Calculated properties

We ran DD-PBE0 on a N2 molecule at an interstitial site in amorphous InGaZnO with an In:Ga:Zn ratio of 3:1:1 (remark: a learned potential made the glass; not checked against measurements; a lower hop is often missed; one hop doesn't show how mobile it is) and found that its std. dev. among sites neighboring voids of the lowest single-hop Ea for N2 migration (charge 0) is 0.74 eV.
When an O2 molecule at an interstitial site in amorphous InGaZnO with an In:Ga:Zn ratio of 1:2:1 is calculated with DFT-HSE06 (remark: a learned potential made the glass; not checked against measurements; it may sooner change its charge at most sites; a lower hop is often missed; one hop doesn't show how mobile it is; the sites that gave a value needn't be typical), the std. dev. among sites neighboring voids of the lowest single-hop Ea for O2 migration (charge 0) is 1.02 eV.